First-principles data

- monoclinic CsAgCl₄ in C2/c: r2SCAN's bands fitted to HSE06's (with spin-orbit coupling) HSE06+SOC band gap of the bands used 2.13 eV
- hexagonal Ra₂CrNbO₆ in P6₃/mmc: r2SCAN+U (remark: without scattering by spins) lattice thermal conductivity along the a axis at room temperature from the Boltzmann transport equation with r2SCAN+U 4.41 W m⁻¹ K⁻¹, lattice thermal conductivity along the b axis at room temperature (BTE, r2SCAN+U) 4.41 W m⁻¹ K⁻¹, c-axis lattice thermal conductivity at room temperature from the Boltzmann transport equation with r2SCAN+U 4.73 W m⁻¹ K⁻¹, phonon thermal conductivity κph in the direction where it is highest, from the Boltzmann equation with r2SCAN+U at room temperature 4.73 W m⁻¹ K⁻¹, orientation-averaged κph at room temperature with all elements monoisotopic (Boltzmann transport, r2SCAN with a Hubbard U correction) 4.54 W m⁻¹ K⁻¹